{"compound": "ordered Rb0.5K0.5S3", "space_group": "C2/m", "method": "PBEsol", "lowest optical phonon at the zone centre (negative if imaginary) [cm⁻¹]": -33.22}
{"compound": "yttrium palladium cadmium germanide YPdCdGe2", "space_group": "I-4m2", "method": "PBEsol", "lowest optical phonon at the zone centre (negative if imaginary) [cm⁻¹]": 72.50}
{"compound": "stannite-type CuMn2InSe4", "space_group": "I-42m", "method": "PBEsol", "lowest optical phonon at the zone centre (negative if imaginary) [cm⁻¹]": 54.43}
{"compound": "Ti-Pt compound TiPt3", "space_group": "I4/mmm", "method": "r2SCAN", "lowest optical phonon at the zone centre (negative if imaginary) [cm⁻¹]": 101.4}
{"compound": "titanium silver boride Ti2AgB2", "space_group": "Cmmm", "method": "HSE06", "lowest optical phonon at the zone centre (negative if imaginary) [cm⁻¹]": 145.7}
{"compound": "Cd2OS", "space_group": "Cm", "method": "PBEsol", "lowest optical phonon at the zone centre (negative if imaginary) [cm⁻¹]": 35.99}
{"compound": "As5P3", "space_group": "P3m1", "system": "+1% uniaxial strain along [11-20]", "method": "rVV10", "lowest optical phonon at the zone centre (negative if imaginary) [cm⁻¹]": 77.79}
{"compound": "ordered GdCuGe0.5Sn0.5", "space_group": "P-6m2", "method": "r2SCAN", "lowest optical phonon at the zone centre (negative if imaginary) [cm⁻¹]": -54.15}